Computed values

[rev-vdW-DF2//r2SCAN+rVV10] clean p(2×2)-reconstructed Si(100) surface with asymmetric (buckled) dimers after uptake of 6.8 HCl/nm², removal of one surface atom as SiCl2(g), 1.18 nm² cell (remark: not checked against measurements; a rebuilt layer, which a real surface needn't reach; an upper bound): removal energy (at the easiest site found, with any ligands taken from the surface) = 1.62 eV
[RPBE//r2SCAN+rVV10] rearranged m-HfO2(001) slab with HBr adsorbed on the bare surface at an areal density of 2.8 nm⁻², removal of one surface atom as H2O(g), 1.05 nm² cell (remark: not checked against measurements; an upper bound): removal energy (at the easiest site found, with any ligands taken from the surface) = 1.04 eV
[HSE06//r2SCAN+rVV10] initially bare Si0.5Ge0.5(100), with buckled dimers (p(2×2)), after adsorbing 6.5 HCl per nm², removal of one surface atom as GeH(g), 1.23 nm² cell (remark: not checked against measurements; a rebuilt layer, which a real surface needn't reach; an upper bound; one random arrangement of the alloy): removal energy (at the easiest site found, with any ligands taken from the surface) = 4.42 eV
[r2SCAN+rVV10] diamond(100)(2×1) + 11.9 H/nm², adsorbed on the bare symmetric-dimer surface, removal of one surface atom as CH(g), 1.01 nm² cell (remark: not checked against measurements; an upper bound; r2SCAN+rVV10's magnetism here may be an artefact): removal energy (at the easiest site found, with any ligands taken from the surface) = 10.52 eV
[RPBE//r2SCAN+rVV10] Cu(111) slab, initially bare, with Cl surface coverage of 9.1 atoms per square nanometre, removal of one surface atom as CuCl2(g), 0.66 nm² cell (remark: not checked against measurements; an upper bound): removal energy (at the easiest site found, with any ligands taken from the surface) = -0.26 eV
[RPBE//r2SCAN+rVV10] initially bare (10-10)-oriented AlN after a surface uptake of 9.7 × 10¹⁴ HCl/cm², removal of one surface atom as AlCl3(g), 0.93 nm² cell (remark: not checked against measurements; a rebuilt layer, which a real surface needn't reach; an upper bound): removal energy (at the easiest site found, with any ligands taken from the surface) = 0.05 eV
[RPBE//r2SCAN+rVV10] Ni(111) slab, initially bare, with H surface coverage of 14.4 atoms per square nanometre, removal of one surface atom as Ni(g), 0.62 nm² cell (remark: not checked against measurements; an upper bound; its electronic state is in doubt): removal energy (at the easiest site found, with any ligands taken from the surface) = 4.96 eV
[RPBE//r2SCAN+rVV10] initially bare rutile TiO2(110), after adsorbing 7.8 HBr per nm², removal of one surface atom as H2O(g), 1.15 nm² cell (remark: not checked against measurements; an upper bound; sensitive to the slab's thickness): removal energy (at the easiest site found, with any ligands taken from the surface) = 0.45 eV
[rev-vdW-DF2//r2SCAN+rVV10] HCl-modified α-Al2O3(0001) (5.1 molecules/nm² adsorbed on the bare surface), removal of one surface atom as H2O(g), 1.37 nm² cell (remark: not checked against measurements; an upper bound): removal energy (at the easiest site found, with any ligands taken from the surface) = 2.36 eV
[r2SCAN+rVV10] TiN(100) + 5.6 H/nm² (adsorbed on the bare surface), removal of one surface atom as TiH(g), 0.71 nm² cell (remark: not checked against measurements; a rebuilt layer, which a real surface needn't reach; an upper bound): removal energy (at the easiest site found, with any ligands taken from the surface) = 7.39 eV
[rev-vdW-DF2//r2SCAN+rVV10] F-covered Ge(100) at 7.8 F atoms/nm², starting from the clean p(2×2) buckled-dimer surface, removal of one surface atom as GeF4(g), 1.28 nm² cell (remark: not checked against measurements; a rebuilt layer, which a real surface needn't reach; an upper bound): removal energy (at the easiest site found, with any ligands taken from the surface) = 2.49 eV
[HSE06//r2SCAN+rVV10] rearranged OH-terminated amorphous InGaZnO4 after adsorption of 6.9 HF/nm², removal of one surface atom as GaF3(g), 1.16 nm² cell (remark: not checked against measurements; a rebuilt layer, which a real surface needn't reach; an upper bound; one patch of a glass that a learned potential made): removal energy (at the easiest site found, with any ligands taken from the surface) = 3.41 eV
[HSE06//r2SCAN+rVV10] initially bare (100)-oriented MgO after a surface uptake of 8.5 × 10¹⁴ HBr/cm², removal of one surface atom as H2O(g), 1.41 nm² cell (remark: not checked against measurements; a rebuilt layer, which a real surface needn't reach; an upper bound): removal energy (at the easiest site found, with any ligands taken from the surface) = 2.03 eV
[rev-vdW-DF2//r2SCAN+rVV10] H/ZnO(10-10) (wurtzite, 17.9 H nm⁻² on the clean surface), removal of one surface atom as H2O(g), 1.34 nm² cell (remark: not checked against measurements; a rebuilt layer, which a real surface needn't reach; an upper bound): removal energy (at the easiest site found, with any ligands taken from the surface) = 0.62 eV
[RPBE//r2SCAN+rVV10] molybdenum (110) surface with a half-monolayer (2×1) oxygen overlayer in threefold hollow sites, after adsorption of 3.6 chlorine atoms per square nanometer, removal of one surface atom as MoO2Cl2(g), 1.12 nm² cell (remark: not checked against measurements; a rebuilt layer, which a real surface needn't reach; an upper bound): removal energy (at the easiest site found, with any ligands taken from the surface) = 4.51 eV
[RPBE//r2SCAN+rVV10] initially bare InP(110), after adsorbing 5.4 H per nm², removal of one surface atom as PH3(g), 1.47 nm² cell (remark: not checked against measurements; an upper bound): removal energy (at the easiest site found, with any ligands taken from the surface) = 0.48 eV